Calculated properties

compound & space group & theory & result \\
\hline
CsZn₂AsH₂ & Cmcm, #63 & r²SCAN shifted to the HSE06 gap & absorption threshold for vertical transitions at α = 1 μm⁻¹ 3.41 eV; calculated blueshift of the absorption onset from the bandgap 0.70 eV; absorption threshold for vertical transitions at α = 10 μm⁻¹ 3.91 eV; absorption coefficient at 589 nm from direct transitions 0.00 per μm; ideal solar cell efficiency for a 0.5 μm thick absorber with direct absorption only 1.9 % \\
RbPbScBr₆ & P3̄1c, #163 & r²SCAN shifted to the HSE06 gap with spin–orbit coupling & absorption threshold for vertical transitions at α = 1 μm⁻¹ 4.07 eV; calculated blueshift of the absorption onset from the bandgap 0.00 eV; absorption threshold for vertical transitions at α = 10 μm⁻¹ 4.07 eV; absorption coefficient at 589 nm from direct transitions 0.00 per μm; ideal solar cell efficiency for a 0.5 μm thick absorber with direct absorption only 0.0 % \\
Nb3TeS & P21/m & r2SCAN & enthalpy of formation -0.6 eV per atom \\
C₁₃H₁₁Cl₂NO₄ & P1̄, #2 & HSE06 & calculated band gap 2.3 eV \\
GaHfTe & P4/nmm, #129 & r2SCAN & DOS(EF) 0.43 per eV per atom \\
Mg₈Rh₂Pt & C2/m, #12 & r2SCAN & Rh 4d PDOS per atom integrated over occupied states 9.0; centre of gravity of the occupied Rh 4d states with respect to the Fermi energy -2.11 eV; Pt 5d PDOS per atom integrated over occupied states 9.5; centre of gravity of the occupied Pt 5d states with respect to the Fermi energy -3.26 eV \\
Sc₂TeS₂ & Immm, #71 & r²SCAN+rVV10 & atomic volume 25 Å³ per atom \\
La₂ScAu₃Al₄ & P4̄m2, #115 & r2SCAN & ε1 at 633 nm -3.9; dielectric loss factor ε″ at 633 nm wavelength 17 \\
CaAg2Bi2 & P21/m & HSE06 & calculated band gap 0.0 eV \\
Sr₄BiP₂ & I4̄2d, #122 & r²SCAN+rVV10 & ⟨q_Bader⟩(Sr) 1.38 e; ⟨q_Bader⟩(Bi) -1.68 e; ⟨q_Bader⟩(P) -1.91 e \\
Na₂BaNpBr₈ & P2/m, #10 & r²SCAN+rVV10 & m*_DOS (electrons) 21 m_e; effective conduction band density of states (300 K) 2.4e+21 cm⁻³; splitting between the lowest CB and the next like-spin CB 0.03 eV; hole effective mass mh* 1.4 m_e; hole density-of-states effective mass 4.0 m_e; effective density of states at the valence band edge at 300 K 2e+20 cm⁻³ \\
Ba₂Mg₅Sn₃ & Ibam, #72 & HSE06 & calculated band gap including spin-orbit coupling 0.00 eV \\
MgAg₂Ga₄ & Imm2, #44 & r2SCAN & Ag 4d projected DOS at the Fermi level (states/eV per Ag atom) 0.063; Ga 4s projected DOS at the Fermi level (states/eV per Ga atom) 0.091; Ga 4p projected DOS at the Fermi level (states/eV per Ga atom) 0.42 \\
MnCrTe₄ & P2/m, #10 & r²SCAN+rVV10 & electric field gradient Vzz at Mn 0.51 ×10²¹ V/m²; Mn quadrupolar asymmetry parameter ηQ 0.96; modulus of the manganese nuclear quadrupole coupling e²Qq/h 4.10 MHz; highest zero-field quadrupole resonance frequency of the Mn nuclei 1.09 MHz; electric field gradient Vzz at Cr 0.46 ×10²¹ V/m²; Cr quadrupolar asymmetry parameter ηQ 0.08 \\
SrFe₃O(PO₄)₃ & P2₁/m, #11 & r²SCAN+U & hole effective mass along b 1.4 m_e; hole effective mass at 12 degrees from the crystallographic a direction 17 m_e; hole mass 12° off the ab-plane normal 32 m_e \\
Co₃Ni & I4/mmm, #139 & r2SCAN & enthalpy of formation 0.0 eV per atom \\
full-Heusler Fe₂CrSi & - & r2SCAN & NN Fe–Cr separation 2.41 Å; NN Fe–Si separation 2.41 Å \\
Cs2PtSe2 & Immm & r²SCAN+rVV10 & ratio of bulk to shear moduli (K/G) 2.35; P-wave velocity VP 2.83 km s⁻¹; transverse wave speed cT 1.48 km s⁻¹; mean sound speed 1.65 km s⁻¹; Debye characteristic temperature 156 K; minimum lattice thermal conductivity κ_min 0.32 W/(m K) \\
Dy(H₂PO₂)₃ & C2/m, #12 & r²SCAN+rVV10 & effective mass of electrons 1.60 m_e \\
CaCoIn₄ & Pmma, #51 & r2SCAN & DOS(EF) 0.26 per eV per atom \\
EuCo2Al9 & P6/mmm & r2SCAN & Al 3p PDOS per atom integrated over occupied states 2.2; centre of gravity of the occupied Al 3p states with respect to the Fermi energy -3.71 eV \\
Ba₂B₂O₅ & P2₁/c, #14 & r2SCAN & atomic volume 16 Å³ per atom \\
TiNb₄ & Fmmm, #69 & r2SCAN & atomic volume 18 Å³ per atom \\
GaF₃ & Cmcm, #63 & r2SCAN & m*_DOS (electrons) 0.52 m_e; effective conduction band density of states (300 K) 9.3e+18 cm⁻³; ΔE to next CB 2.51 eV; hole effective mass mh* 11 m_e; hole density-of-states effective mass 11 m_e; effective density of states at the valence band edge at 300 K 9.1e+20 cm⁻³ \\